Simulation summary

Sb₂SiSe₄ (space group P4₂/m, #84), (100) face; r²SCAN+rVV10; ionization potential (IP) 5.02 eV
Sr4U2O9 (space group P21/c); r²SCAN+U; modulus of rigidity 51 GPa; E-modulus 132 GPa
K₃Ba₇₀(BO₃)₂₄P₂₃ (space group P3̄m1, #164); hybrid DFT (HSE06); theoretical energy gap 1.50 eV
Sr₃SbBr₃ (space group P2₁/m, #11); DFT (r2SCAN); E_form -2.01 eV per atom
ScAl₇O₁₂ (space group Pc, #7); hybrid DFT (HSE06); theoretical energy gap 7.21 eV
Nb₂GaN (space group Cmcm, #63); DFT (r2SCAN); average volume per atom 13.7 Å³ per atom
Ba₂PdGeSi₂ (space group Pmm2, #25); r²SCAN+rVV10; E_form -0.67 eV per atom
La₃Pd₃Bi₄ (space group I4̄3d, #220); r²SCAN+rVV10; incompressibility 76 GPa
RbTh2P3 (space group P-3m1); HSEsol; theoretical Eg (direct) 1.40 eV; theoretical band-gap energy (incl. SOC) 1.27 eV; crystal density 6.16 g cm⁻³; decomposition energy ΔEd (compound minus competing phases) 48 meV per atom
Ti₂TaC₃ (space group Immm, #71); DFT (r2SCAN); magnetic moment 0.00 μB/atom
γ-InSe; the study of doping limits (r²SCAN+rVV10, against HSE06's band edges); p-type doping limit above the VBM -0.38 eV
TlBa2TaO6 (space group Fm-3m), (210) surface; DFT (r2SCAN); specific surface energy 1.13 J/m²
BeCN₂ (space group Pna2₁, #33); HSEsol; average volume per atom 6.0 Å³ per atom
AgIn8GaAl6O24 (space group Amm2); r²SCANh; average volume per atom 11.1 Å³ per atom
V5S8 (space group C2/m); DFT (PBEsol) (remark: the magnetic order is undecided); magnetic moment 0.00 μB/atom
Ag8As (space group I4/mmm); DFT (r2SCAN); crystal density 9.91 g cm⁻³; decomposition energy ΔEd (compound minus competing phases) 47 meV per atom; cohesive energy 2.82 eV per atom; density of states at the Fermi energy 0.28 per eV per atom